TiNbSi4 (space group F222), Hf substituting for Ti, 1 in 6 by PW91 (remark: doubtful: it includes the strain energy of another functional's geometry) => substitution energy E<sub>sub</sub> 0.24 eV
trigonal Pt<sub>4</sub>Se<sub>5</sub>Te<sub>3</sub> (space group P3m1), Bi substituting for Te (site 1 of 3), 1 out of 9 by PBE+D3(BJ) => substitution energy E<sub>sub</sub> 0.24 eV
WMoS4 (space group P-6m2), Sc substituting for W, 1 in 4 by vdW-DF-C09 (remark: doubtful: it includes the strain energy of another functional's geometry) => substitution energy E<sub>sub</sub> 0.22 eV
B2 HfCo, Sc substituting for Hf, 1 out of 16 by DFT-PBEsol (remark: not the ground state) => substitution energy E<sub>sub</sub> -0.07 eV
PtPdGeSi (space group P21/m), Ga substituting for Ge, 1 in 8 by PET-MAD-S 1.6 (machine-learned potential) => substitution energy E<sub>sub</sub> -0.69 eV
hexagonal KMo<sub>3</sub>Se<sub>3</sub> (space group P6<sub>3</sub>/m), S substituting for Se, 1 out of 12 by optB86b-vdW (remark: doubtful: it includes the strain energy of another functional's geometry) => substitution energy E<sub>sub</sub> -0.45 eV
hexagonal MnTaSe<sub>2</sub>Te<sub>2</sub> (space group P-6m2), Mg substituting for Mn, 1 out of 4 by MACE-MPA-0 (machine-learned potential) (remark: not the ground state; doubtful: it includes the strain energy of another functional's geometry) => substitution energy E<sub>sub</sub> 0.03 eV
h-ScN, C substituting for N, 1 out of 16 by DFT-PBE => substitution energy E<sub>sub</sub> 4.02 eV
ordered GaTe₀.₂₅Se₀.₂₅S₀.₅ (space group P3m1), substitutional antimony on the tellurium site (Sb_Te), 1 in 4 by PBE+rVV10L (remark: doubtful: it includes the strain energy of another functional's geometry) => substitution energy E<sub>sub</sub> 0.82 eV
hexagonal TaNb<sub>2</sub>P<sub>3</sub> (space group P-6m2), Mn substituting for Nb, 1 out of 8 by DFT-PBEsol (remark: doubtful: it includes the strain energy of another functional's geometry) => substitution energy E<sub>sub</sub> 1.97 eV
monoclinic Ag<sub>5</sub>HgSn<sub>2</sub> (space group Pm), As substituting for Sn (site 1 of 2), 1 out of 8 by PET-MAD-S 1.6 (machine-learned potential) => substitution energy E<sub>sub</sub> 0.37 eV
trigonal TiNb<sub>3</sub>Mo<sub>2</sub>C<sub>3</sub> (space group P3m1), vanadium substituting for Ti, 1 out of 4 by DFT-PBE => substitution energy E<sub>sub</sub> 0.38 eV